Simulation summary

Compound; Case; Theory; Remark; ΔE_diss(0 K) [eV]
gas-phase dissociation SiCl2(NEtMe) → SiCl2 + NEtMe; -; r2SCAN-D4//ωB97X-D3(BJ); not checked against measurements; 2.31
the gas-phase dissociation GeMe3(NSi2H6) → GeMe2(NSi2H6) + CH3; -; PBE0-D3(BJ)//ωB97X-D3(BJ); not checked against measurements; 3.33
gas-phase dissociation tBuF → tBu + F; parent molecule: tert-butyl fluoride; B2GP-PLYP-D3(BJ)//ωB97X-D3(BJ); not checked against measurements; 4.86
gas-phase dissociation TaF5(py) → TaF5 + pyridine; py: pyridine; r2SCAN-D4//ωB97X-D3(BJ); not checked against measurements; 1.42
gas-phase dissociation ZrF2(NMe2) → ZrF(NMe2) + F; -; r2SCAN-D4//ωB97X-D3(BJ); "not checked against measurements; a ground state's spin is unsure"; 6.99
gas-phase dissociation HfCl(OMe)3 → Hf(OMe)3 + Cl; -; PBE0-D3(BJ)//ωB97X-D3(BJ); not checked against measurements; 5.34
vapor-phase elimination of atomic I from GaBr2I to give GaBr2; -; r2SCAN-D4//ωB97X-D3(BJ); not checked against measurements; 2.81
vapor-phase elimination of atomic Cl from TeCl(NCO) to give Te(NCO); -; B2GP-PLYP-D3(BJ)//ωB97X-D3(BJ); not checked against measurements; 2.48
gas-phase dissociation BCl2(OiPr) → BCl2 + OiPr; -; CCSD(T)//ωB97X-D3(BJ); not checked against measurements; 5.96
the gas-phase dissociation TiCpF → TiF + Cp; -; r2SCAN-D4//ωB97X-D3(BJ); not checked against measurements; 4.29
the gas-phase dissociation GaF3(NHMe2) → GaF3 + HNMe2; -; PBE0-D3(BJ)//ωB97X-D3(BJ); not checked against measurements; 1.80
gas-phase dissociation Sn(acac)2 → Sn(acac) + acac; acac: acetylacetonato; r2SCAN-D4//ωB97X-D3(BJ); not checked against measurements; 3.55
gas-phase dissociation LiCp → Li + Cp; -; r2SCAN-D4//ωB97X-D3(BJ); not checked against measurements; 3.47
vapor-phase elimination of atomic F from ZrHF to give ZrH; -; PBE0-D3(BJ)//ωB97X-D3(BJ); "not checked against measurements; a ground state's spin is unsure"; 6.60
the gas-phase dissociation Fe(CO)(NO) → Fe(NO) + CO; -; ωB97M-V//ωB97X-D3(BJ); "not checked against measurements; spin-contaminated; a ground state's spin is unsure"; 1.40
the gas-phase dissociation GeCl(OH) → GeCl + OH; -; ωB97M-V//ωB97X-D3(BJ); not checked against measurements; 4.44
reaction SiF3(OSiH3)(g) → SiF3(g) + SiH3O(g); -; CCSD(T)//ωB97X-D3(BJ); not checked against measurements; 6.30
vapor-phase elimination of atomic F from InFBr to give InBr; -; r2SCAN-D4//ωB97X-D3(BJ); not checked against measurements; 2.95
vapor-phase elimination of atomic Cl from IrCl3Br to give IrCl2Br; -; CCSD(T)//ωB97X-D3(BJ); "not checked against measurements; a ground state's spin is unsure"; 2.10
gas-phase dissociation AcOMe → OAc + CH3; parent molecule: methyl acetate; B2GP-PLYP-D3(BJ)//ωB97X-D3(BJ); not checked against measurements; 3.61
gas-phase dissociation TaCl4(NEt2) → TaCl3(NEt2) + Cl; -; PBE0-D3(BJ)//ωB97X-D3(BJ); not checked against measurements; 3.77
gas-phase dissociation Ga(MeCp)Me2 → Ga(MeCp)Me + CH3; -; r2SCAN-D4//ωB97X-D3(BJ); not checked against measurements; 2.91
the gas-phase dissociation TaMeCl2 → TaMeCl + Cl; -; B2GP-PLYP-D3(BJ)//ωB97X-D3(BJ); "not checked against measurements; a ground state's spin is unsure"; 5.16
reaction BBr3(CO)(g) → BBr3(g) + CO(g); -; ωB97M-V//ωB97X-D3(BJ); not checked against measurements; 0.00
gas-phase dissociation CH2NMe2 → CH3N(CH)CH3 + H; parent molecule: dimethylaminomethyl radical; CCSD(T)//ωB97X-D3(BJ); not checked against measurements; 2.95
the gas-phase dissociation nPrNH2 → NH2CH2CH2 + CH3; parent molecule: propylamine; CCSD(T)//ωB97X-D3(BJ); not checked against measurements; 3.77
gas-phase dissociation MgCl(OiPr) → MgCl + OiPr; -; B2GP-PLYP-D3(BJ)//ωB97X-D3(BJ); not checked against measurements; 4.11
vapor-phase elimination of atomic I from SnHI3 to give SnHI2; -; B2GP-PLYP-D3(BJ)//ωB97X-D3(BJ); not checked against measurements; 2.51
reaction Sc(SiH3)3(g) → Sc(SiH3)2(g) + SiH3(g); -; CCSD(T)//ωB97X-D3(BJ); not checked against measurements; 2.41
the gas-phase dissociation Ru(Me-amd)(CO) → Ru(Me-amd) + CO; Me-amd: N,N'-dimethylacetamidinato; B2GP-PLYP-D3(BJ)//ωB97X-D3(BJ); "not checked against measurements; a ground state's spin is unsure"; 2.83
gas-phase dissociation InMe3(CO) → InMe3 + CO; -; r2SCAN-D4//ωB97X-D3(BJ); not checked against measurements; 0.19
the gas-phase dissociation GeF2(OH)2 → GeF2(OH) + OH; -; PBE0-D3(BJ)//ωB97X-D3(BJ); not checked against measurements; 4.26